DFT results

Crystal; Symmetry; Method; Remark; Mixing enthalpy with respect to C2/m BaAs2F8 and C2/m SrAs2F8 [meV per atom]
monoclinic SrBaAs4F16; C2/m, no. 12; vdW-DF-cx; doubtful: it includes the strain energy of another functional's geometry; 9.537